Simulation summary

rock-salt ZrC (Fm-3m) | optB88-vdW//rev-vdW-DF2 (remark: not checked against measurements) | ΔH_f(298 K), harmonic approximation -0.997 eV atom⁻¹
CoBr2 (P-3m1) | rev-vdW-DF2 (remark: not checked against measurements; open d shells are described poorly without a U) | enthalpy of formation at 298 K from solid Co and Br2 gas at 1 bar (harmonic approximation) -0.480 eV atom⁻¹
FeSi-type CoSi | rev-vdW-DF2 | ΔH_f(298 K), harmonic approximation -0.580 eV atom⁻¹
Ni3B (Pnma) | optB88-vdW//rev-vdW-DF2 (remark: not checked against measurements) | ΔH_f(298 K), harmonic approximation -0.242 eV atom⁻¹